Simulation summary

## chain-C6 adsorbed on Si-terminated tetragonal WSi2(112), chain-C6: a chain of bare carbon atoms
RPBE//rev-vdW-DF2 results
remark: the same calculation in rev-vdW-DF2 missed its lab check
formation energy relative to CH$_4$(g) and H$_2$(g): 11.91 eV

## H-terminated Si(100)-(2×1), one H per dimer atom, etch step (*Si)2(*SiH)GeF + HF(g) → (*Si)(*SiH)GeF2 + *SiH (HF breaking the Ge-Si back bond; Ge in place of the reacting Si atom), 1.18 nm² supercell
ωB97M-V//r2SCAN+rVV10 with a CCSD(T) cluster correction results
remark: r2SCAN+rVV10 missed its lab check on barriers
forward activation barrier starting from the adsorbed reactant: 2.23 eV
transition state energy with respect to the separated reactants: 1.74 eV
barrier height for the reverse reaction: 1.64 eV

## the gas-phase reaction SbMe2(NHMe) → SbMe2 + NHMe
a collision-limit estimate on PBE0-D3(BJ) results
remark: not checked against measurements
log10 of the upper limit to the high-pressure-limit rate constant (s⁻¹) at 200 °C: -7.1
log10 of the upper limit to the high-pressure-limit rate constant (s⁻¹) at 300 °C: -2.6
log10 of the upper limit to the high-pressure-limit rate constant (s⁻¹) at 400 °C: 0.5

## fluorine substituting for oxygen in amorphous indium gallium zinc oxide (In:Ga:Zn = 1:3:6), O site, first-shell Zn at 1.97, 1.97, 1.98 and 2.07 Å in the undefected cell
HISS results
remark: a learned potential made the glass; not checked against measurements; one site in one model; the ion has left its site, so it's more like an interstitial near a neutral vacancy
(-1/+1) defect level below the bottom of the conduction band: -0.18 eV

## hydroxylated wurtzite ZnO(0001), with 5.6 bridging OH per nm², F atom (bonded to Zn of the surface; accepting 2 H bonds from O) of reacted HF (split into F (on Zn) and H (on O)), coverage 0.92 per nm²
HSE06 ΔSCF on r2SCAN+rVV10 geometries results
remark: its lab check passed, but had no case like this; the slab has an unscreened polarization field; the slab's own field lowers the top's lines by roughly 0.2 eV against the substrate's; other products may be lower
E$_B$(F 1s) (adsorbate-free surface E$_{vac}$ = 0, calibrated to one experimental line): 686.73 eV

## Al(CH$_3$)I$_2$* → AlI$_2$* + CH$_3$* on Mo(321)
rev-vdW-DF2 results
remark: this method missed its lab check; only an estimate, as no saddle converged; a reactant or product has no intact minimum
transition-state energy referenced to the vapor-phase reactant: -2.72 eV

## Si$_2$N$_2$O glass, reaction Si-O + HF → Si-F + H-O of one molecule with one Si-O bond, at one Si–O–Si linkage of 120°, 1.63 Å breaking bond selected for a low-energy saddle point, target Si bonded to 3 O and 1 N, leaving O to 2 Si
r2SCAN+rVV10 results
remark: a learned potential made the glass; the attacked bond doesn't fully break
calculated E$_g$(Γ) at the transition state: 4.17 eV
calculated Γ-point band gap of the product supercell: 4.21 eV

## anatase TiO$_2$:B,Ta (1 B and 1 Ta at Ti sites, 8-formula-unit cell), most stable of the configurations tested, unstressed, P1 space group, axes in the ideal anatase setting with a ≤ b
GGA-PBEsol results
remark: not checked against measurements
length of lattice vector a: 3.790 Å
b lattice parameter: 3.797 Å
unit cell parameter c: 9.535 Å
volume per f.u.: 34.29 Å^3
maximum deviation from 90° of the angles between lattice vectors: 1.7 °

## a-InGaZnO$_4$ (low density, 5.24 g/cc), In atom (bonded to 6 O; to 5 O without the defect; 2.45 Å from the defect) at interstitial H (charge +1; as a hydroxyl; nearest metals In at 2.4 Å, In at 2.6 Å, Ga at 2.9 Å, Ga at 3.0 Å and Zn at 3.2 Å)
r2SCAN meta-GGA results
remark: such values missed their lab check, which had only other elements; a learned potential made the glass
C_Q (e²qQ/h) of ¹¹⁵In: 211 MHz
asymmetry η$_Q$ of the quadrupole coupling tensor: 0.59

## m-HfO$_2$, N at an interstitial site complexed with a Sn atom occupying a Hf lattice site, charge +2, C1 symmetry, local vibrational mode: the 2nd highest of 2, an asymmetric O-N-O stretch
r2SCAN meta-GGA results
fraction of the mode's kinetic energy localized on the defect's N atom: 0.62
fraction of the mode's kinetic energy on one O atom 1.38 Å from the defect N atom: 0.20
fraction of the mode's kinetic energy on one O atom 1.35 Å from the defect N atom: 0.12

## gaseous GeCpMe3, name: (cyclopentadienyl)trimethylgermane
ωB97M-V without VV10//ωB97X-D3(BJ) results
remark: not checked against measurements
static isotropic electronic polarizability α$_{iso}$: 18.5 Å^3

## outward diffusion of H at the stepped Ir(211) surface, the most weakly bound atom of an adsorbed layer of 9.6 H atoms/nm² (7 per cell), with the others left on the surface, from its most stable site up to 2.15 Å deep to that on the surface, no tunneling
r2SCAN+rVV10 + harmonic transition-state theory on rescaled rev-vdW-DF2 geometries and vibrations results
remark: not checked against measurements
log10 of the rate coefficient in 1/s at 200 °C: 12.4
log10 of the rate coefficient in 1/s at 300 °C: 12.5
log10 of the rate coefficient in 1/s at 400 °C: 12.6